Simulation summary

[DFT-HSE06] V_O with added S near the a-SiO2/a-InGaZnO4 interface, 0.3 Å deep in a-SiO2, measured from interface 1 (remark: one site in one model; shallow levels aren't counted; the passivant doesn't stay bonded at the defect; includes a wider rearrangement of the stack; a more oxidized form may be more stable; a charge that is stable in HSE06 wasn't tried in r2SCAN; its depth differs with its charge): q(EF = E_VBM), a-InGaZnO4 = 5 e, charge state of lowest formation energy at the conduction band minimum of amorphous InGaZnO4 = 0.00 e